Computed values

1. 4H-silicon carbide, C–H defect pair (C_i–H_i), net spin 1 μB at charge 0 and 0 μB at charge -1, in a metastable form at charge -1: DD-r2SCAN + one-dimensional multiphonon theory with HSE06 coupling (remark: such values missed their lab check badly, and real capture can be far faster) σ_n(T = 300 K) for direct multiphonon capture of an electron at a defect of charge 0 3.8e-16 cm²
2. bare (111)-oriented Ir, band of the C-H stretch of CH bonded to two C and Pt (2 modes per cell) at the reacting site after the step Pt(MeCp)Me3 → C9H15Pt* + H* (Pt(MeCp)Me3 dissociates at a C-H bond of the ring's methyl), 1.0 nm² cell: r2SCAN+rVV10 (remark: the product may have lower forms) average bond length for the stretching mode 1.082 Å, Cartesian IFC between the bonded atoms in the bond direction 33.8 eV/Å²